{"formula": "gas-phase dissociative ionization e⁻ + Te(tBu)Cl → Te(tBu) + Cl⁺ + 2 e⁻", "xc": "B2GP-PLYP-D3(BJ)//ωB97X-D3(BJ)", "remark": "not checked against measurements", "reaction threshold energy from thermochemistry at 0 K [eV]": 15.56}
{"formula": "the gas-phase dissociative ionization e⁻ + V(NtBu)Cl3 → V(NtBu)Cl2⁺ + Cl + 2 e⁻", "xc": "r2SCAN-D4//ωB97X-D3(BJ)", "remark": "not checked against measurements", "reaction threshold energy from thermochemistry at 0 K [eV]": 12.05}
{"formula": "gas-phase dissociative ionization e⁻ + Te(NEtMe)2 → Te(NEtMe)⁺ + NEtMe + 2 e⁻", "xc": "ωB97M-V//ωB97X-D3(BJ)", "remark": "not checked against measurements; a ground state's spin is unsure; spin-contaminated", "reaction threshold energy from thermochemistry at 0 K [eV]": 9.11}
{"formula": "the gas-phase dissociative electron attachment e⁻ + Si(NH2)(NMe2)2 → Si(NMe2)2 + NH2⁻", "xc": "CCSD(T)//ωB97X-D3(BJ)", "remark": "not checked against measurements", "reaction threshold energy from thermochemistry at 0 K [eV]": 1.73}